Simulation summary

With r2SCAN, we obtain for an O atom (bonded to 3 In; 2.97 Å from the defect) at an O vacancy (charge +2; the missing O was bonded to 2 In and 2 Zn; nearest metals Zn at 1.8 Å, Zn at 2.1 Å, In at 2.3 Å, In at 2.7 Å and Ga at 3.3 Å) in amorphous phase of In-Ga-Zn-O with 2:1:1 cation stoichiometry (remark: such values missed their lab check; a learned potential made the glass; includes a lasting rearrangement of the glass) a C_Q (e²qQ/h) of ¹⁷O of 4.76 MHz and an asymmetry parameter of the nuclear quadrupole interaction of 0.54.
With HSE06 on r²SCAN geometries, we obtain for an O atom (bonded to 2 In and 2 Zn; 3.43 Å from the defect) at interstitial H (charge -1; as a hydroxyl; nearest metals Zn at 2.5 Å, In at 2.6 Å, Ga at 2.6 Å, Zn at 2.6 Å and Zn at 2.7 Å) in amorphous In-Ga-Zn oxide (In:Ga:Zn = 2:1:2) (remark: such values missed their lab check; a learned potential made the glass; it may ionize in a larger cell; metals trap two of the electrons, and in HSE06 such forms are almost never as stable as charge +1) a C_Q (e²qQ/h) of ¹⁷O of 3.47 MHz.
Calculations on an O atom (bonded to 3 In and 1 Zn; 3.52 Å from the defect) at an O vacancy (charge +2; the missing O was bonded to 1 Ga and 2 Zn; nearest metals Zn at 2.3 Å, Ga at 2.3 Å, Ga at 3.0 Å, Zn at 3.2 Å and Ga at 3.8 Å) in amorphous InGaZnO4 of low density (5.53 g/cm³) with LAK on r²SCAN geometries (remark: such values missed their lab check; a learned potential made the glass; includes a lasting rearrangement of the glass) yield a C_Q (e²qQ/h) of ¹⁷O of -3.27 MHz.
With LAK on r²SCAN geometries, we obtain for an O atom (bonded to 1 In and 3 Zn at 1.90 to 2.09 Å) in non-crystalline In-Zn oxide of metal composition In:Zn = 1:1 (melt-quench model no. 2, without defects) (remark: such values missed their lab check; a learned potential made the glass) a C_Q (e²qQ/h) of ¹⁷O of -1.98 MHz.
Calculations on an O atom (bonded to 4 Zn; 3.64 Å from the defect) at an O vacancy holding two H (charge +2; as one H on metal and a hydroxyl; the missing O was bonded to 1 Ga and 2 Zn; nearest metals Ga at 1.8 Å, Zn at 1.9 Å, Zn at 2.9 Å, Ga at 3.3 Å and Zn at 3.4 Å) in amorphous phase of In-Ga-Zn-O with 1:1:4 cation stoichiometry with LAK on r²SCAN geometries (remark: such values missed their lab check; a learned potential made the glass) yield a C_Q (e²qQ/h) of ¹⁷O of 2.15 MHz.
Calculations on an O atom (bonded to 2 In and 2 Zn; 3.73 Å from the defect) at interstitial H (charge -1; as H on metal; nearest metals In at 1.7 Å, Ga at 1.9 Å, Zn at 2.9 Å, Ga at 3.0 Å and Ga at 3.2 Å) in amorphous phase of In-Ga-Zn-O with 3:1:2 cation stoichiometry with HSE06 on r²SCAN geometries (remark: such values missed their lab check; a learned potential made the glass; usually not the lowest form at this charge; the sign means little, as η is near 1) yield a C_Q (e²qQ/h) of ¹⁷O of -1.98 MHz.
Calculations on an O atom (bonded to 2 In, 1 Ga and 1 Zn at 2.05 to 2.23 Å) in amorphous In-Ga-Zn oxide (In:Ga:Zn = 4:1:1) (defect-free, quenched sample 4) with r2SCAN (remark: such values missed their lab check; a learned potential made the glass) yield a C_Q (e²qQ/h) of ¹⁷O of 1.67 MHz and an asymmetry parameter of the nuclear quadrupole interaction of 0.45.
With HSE06 on r²SCAN geometries, we obtain for an O atom (bonded to 2 In, 1 Ga and 1 Zn; 2.66 Å from the defect) at an O vacancy holding one H (charge -1; as H on metal; the missing O was bonded to 1 In, 1 Ga and 2 Zn; nearest metals In at 1.4 Å, In at 2.1 Å, In at 2.1 Å, Zn at 3.0 Å and Ga at 3.4 Å) in amorphous phase of In-Ga-Zn-O with 4:2:3 cation stoichiometry (remark: such values missed their lab check; a learned potential made the glass; metals trap two of the electrons, and in HSE06 such forms are almost never as stable as charge +1) a C_Q (e²qQ/h) of ¹⁷O of 2.23 MHz.
Calculations on an O atom (bonded to 1 Ga and 2 Zn; 2.89 Å from the defect) at an O vacancy (charge +2; the missing O was bonded to 1 Ga and 2 Zn; nearest metals Zn at 2.5 Å, Zn at 2.5 Å, Ga at 2.9 Å, Ga at 3.1 Å and Ga at 3.4 Å) in non-crystalline Ga-Zn oxide of metal composition Ga:Zn = 1:2 with HSE06 on r²SCAN geometries (remark: such values missed their lab check; a learned potential made the glass; includes a lasting rearrangement of the glass; the sign means little, as η is near 1) yield a C_Q (e²qQ/h) of ¹⁷O of -3.28 MHz.
With r2SCAN, we obtain for an O atom (bonded to 2 Ga and 1 Zn; 2.71 Å from the defect) at interstitial H (charge -1; as H on metal; nearest metals Zn at 1.7 Å, Zn at 1.9 Å, Ga at 2.4 Å, Ga at 3.2 Å and Zn at 3.3 Å) in non-crystalline Ga-Zn oxide of metal composition Ga:Zn = 1:1 (remark: such values missed their lab check; a learned potential made the glass; usually not the lowest form at this charge) a C_Q (e²qQ/h) of ¹⁷O of 5.28 MHz and an asymmetry parameter of the nuclear quadrupole interaction of 0.80.
Calculations on an O atom (of a hydroxyl; neighbours Zn at 2.16 Å (which has 4 O), In at 2.25 Å (5 O), Zn at 2.26 Å (5 O); H at 0.974 Å; 0.97 Å from the defect) at interstitial H (charge +1; as a hydroxyl; nearest metals Zn at 2.2 Å, Zn at 2.3 Å, In at 2.7 Å, In at 2.8 Å and Zn at 2.9 Å) in non-crystalline In-Zn oxide of metal composition In:Zn = 1:3 with HSE06 on r²SCAN geometries (remark: such values missed their lab check; a learned potential made the glass) yield a C_Q (e²qQ/h) of ¹⁷O of -5.54 MHz and an asymmetry parameter of the nuclear quadrupole interaction of 0.26.
With HSE06 on r²SCAN geometries, we obtain for an O atom (bonded to 2 In, 1 Ga and 1 Zn at 1.84 to 2.44 Å) in amorphous phase of In-Ga-Zn-O with 5:1:3 cation stoichiometry (melt-quench model no. 2, without defects) (remark: such values missed their lab check; a learned potential made the glass) a C_Q (e²qQ/h) of ¹⁷O of -4.17 MHz.
Calculations on an O atom (bonded to 3 In and 1 Zn; 3.23 Å from the defect) at interstitial H (charge -1; as a hydroxyl; nearest metals In at 2.6 Å, In at 2.7 Å, In at 2.7 Å, Zn at 2.8 Å and Ga at 2.9 Å) in amorphous phase of In-Ga-Zn-O with 5:1:6 cation stoichiometry with r2SCAN (remark: such values missed their lab check; a learned potential made the glass; metals trap two of the electrons, and in HSE06 such forms are almost never as stable as charge +1; includes a lasting rearrangement of the glass) yield a C_Q (e²qQ/h) of ¹⁷O of -2.52 MHz and an asymmetry parameter of the nuclear quadrupole interaction of 0.39.
With LAK on r²SCAN geometries, we obtain for an O atom (bonded to 2 Ga and 1 Zn at 1.85 to 2.00 Å) in amorphous phase of In-Ga-Zn-O with 1:2:1 cation stoichiometry (melt-quench model no. 2, without defects) (remark: such values missed their lab check; a learned potential made the glass) a C_Q (e²qQ/h) of ¹⁷O of 5.87 MHz.
With LAK on r²SCAN geometries, we obtain for an O atom (bonded to 3 In and 1 Ga; 3.71 Å from the defect) at interstitial H (charge -1; as a hydroxyl; nearest metals Zn at 2.6 Å, Ga at 2.6 Å, In at 2.8 Å, Ga at 2.9 Å and Zn at 3.3 Å) in amorphous phase of In-Ga-Zn-O with 3:2:1 cation stoichiometry (remark: such values missed their lab check; a learned potential made the glass; metals trap two of the electrons, and in HSE06 such forms are almost never as stable as charge +1; includes a lasting rearrangement of the glass) a C_Q (e²qQ/h) of ¹⁷O of -1.38 MHz.
With r²SCAN with semicore states, we obtain for an O atom (bonded to 1 In and 2 Ga at 1.84 to 2.11 Å) in amorphous In-Ga oxide (In:Ga = 1:1) (defect-free, quenched sample 1) (remark: such values missed their lab check; a learned potential made the glass) a C_Q (e²qQ/h) of ¹⁷O of 5.22 MHz.